Computed values

At the DFT-r2SCAN level, K3DyF6 (R3m) shows an E_f of -3.4 eV per atom.